{"formula": "amorphous SiO2 with 4.1 OH per nm²", "case": "etch step (*O)2SiF(OH) + HF(g) → (*O)SiF2(OH) + *OH (HF breaking the Si-O back bond), at a site where one Si atom starts bonded to F at 1.59, O at 1.59, O at 1.61, O at 1.63 Å, 1.45 nm² cell", "xc": "transition-state theory on rev-vdW-DF2//r2SCAN+rVV10", "remark": "r2SCAN+rVV10 missed its lab check on barriers; a higher saddle may lie on the way; one patch of a glass that a learned potential made; one site of one small amorphous model; the reference surface relaxed to a lower form; the surface is metastable, as it has a lower form", "log10 of the rate of passing over the activation barrier in s⁻¹ per available site, gas reactant at 1 Torr, 250 °C": -1.6, "log10 of the rate of passing over the activation barrier in s⁻¹ per available site, gas reactant at 1 Torr, 600 °C": 0.1, "log10 of the kinetic constant in s⁻¹ for the adsorbed molecule passing over the barrier at 25 °C": -5.5, "log10 of the kinetic constant in s⁻¹ for the adsorbed molecule passing over the barrier at 250 °C": 2.1, "log10 of the kinetic constant in s⁻¹ for the adsorbed molecule passing over the barrier at 600 °C": 6.1}
{"formula": "monoclinic (P21/c) ZrO2 with Sr on 3.12% of the cation sites and W on 3.12% of the cation sites", "case": "stress-free, one quasi-random Zr30SrWO64 cell", "xc": "DFT-HSE06", "remark": "not checked against measurements", "calculated VBM–CBM gap (counting any defect levels) [eV]": 3.90}
{"formula": "initially bare cubic TaN(100), after replacing 2.6 N per nm² by 3 F each", "case": "0.77 nm² cell", "xc": "RPBE//r2SCAN+rVV10", "remark": "r2SCAN+rVV10's magnetism here may be an artefact; the starting surface has a lower form", "work function Φ [eV]": 5.13, "work function change upon surface modification [eV]": 2.19}
{"formula": "adsorbate-free CoSi2(111) cut to expose an intact Si-Co-Si sandwich layer", "case": "B atom (in BF2; bonded to 2 F, and to Co of the surface) of reacted BF3 (split into BF2 (on Co) and F (on Si)), coverage 0.91 × 10¹⁴ cm⁻²", "xc": "PBEsol ΔSCF on r2SCAN+rVV10 geometries", "remark": "its lab check passed, but had no case like this; other products may be lower", "B 1s binding energy (referenced to the Fermi level, calibrated to one measured line) [eV]": 191.56}
{"formula": "CF3C(O)2CHC(CF3)O on Ir(111)", "xc": "rev-vdW-DF2", "sum of net atomic Bader charges over the adsorbate [e]": -1.15, "ΔΦ upon adsorption (1 adsorbate per 1.61 nm²) [eV]": 0.29, "top harmonic vibrational frequency of the adsorbed species [cm⁻¹]": 3015}
{"formula": "NiAs-type CuSn", "sg": "P6_3/mmc", "case": "J ⟂ [-12-10] within the (10-10) surface plane, single crystal, Fuchs-Sondheimer-type diffuse surfaces with p = 0", "xc": "r2SCAN + a Boltzmann size-effect model", "remark": "not checked against measurements; its bulk resistivity comes from a calculation that missed its lab check", "electrical resistivity at T = 295 K for a square cross-section interconnect line with 5 nm width [uOhm cm]": 27.6, "electrical resistivity at T = 295 K for a square cross-section interconnect line with 10 nm width [uOhm cm]": 17.8, "electrical resistivity at T = 295 K for a square cross-section interconnect line with 20 nm width [uOhm cm]": 12.4}
{"formula": "Zr2SbP", "sg": "P63/mmc", "case": "r2SCAN structure", "xc": "LAK", "ρ₀λ product along a (constant mean free path approximation) [×10⁻¹⁶ Ω m²]": 35.2, "c-axis ρ₀λ figure of merit in the constant-mean-free-path approximation [×10⁻¹⁶ Ω m²]": 46.8, "ρ·λ (constant-MFP model, with ρ taken as 3/Tr σ) [×10⁻¹⁶ Ω m²]": 38.4}
{"formula": "Ni(acac)2 adsorbed on Al/Ni-terminated NiAl(110)", "case": "acac: acetylacetonate", "xc": "rev-vdW-DF2", "ΔE_ZPE upon adsorption [eV]": -0.06, "sum of net atomic Bader charges over the adsorbate [e]": -0.90, "ΔΦ upon adsorption (1 adsorbate per 1.64 nm²) [eV]": -0.93, "top harmonic vibrational frequency of the adsorbed species [cm⁻¹]": 3099}
{"formula": "isolated neutral Te–Te atom pair", "case": "head-on impact, CM-frame energies, lowest electronic state obtained", "xc": "scalar-relativistic LDA", "remark": "not checked against measurements", "r_min(E = 1000 eV) [angstrom]": 0.741, "r_min(E = 3000 eV) [angstrom]": 0.533}
{"formula": "gas-phase silylation Ru(CH3)Cp(CO)2 + SiH4 → Ru(SiH3)(CH3)(CO)2 + CpH", "xc": "PBE0-D3(BJ)//ωB97X-D3(BJ)", "remark": "not checked against measurements", "ΔH of reaction at 298 K [kJ mol⁻¹]": 168.0}
{"formula": "Ir_4 cluster adsorbed on Ag(111)", "case": "lowest-energy flat-lying configuration", "xc": "r2SCAN+rVV10", "shortest intracluster Ir–Ir distance [angstrom]": 2.37, "minimum distance to surface Ag atoms [angstrom]": 2.70, "cluster net charge from Bader analysis [e]": -0.51, "total Hirshfeld spin moment of the cluster [μ_B]": 4.0, "adhesion energy relative to the free cluster frozen in its supported geometry (positive = bound) [eV]": 7.29}
{"formula": "GaSb", "sg": "F-43m", "case": "coherent twin boundary on (111), a rotation twin, under 3% tensile strain along the plane's normal, counting the work against that constant stress, repeated every 36 Å", "xc": "HSE06 on r2SCAN geometries", "remark": "not checked against measurements; a shift away from the gap comes only from the repetition", "calculated band-gap shrinkage [eV]": 0.001, "valence band maximum relative to that of the perfect crystal [eV]": 0.009, "conduction band offset relative to the perfect crystal (positive upward) [eV]": 0.008}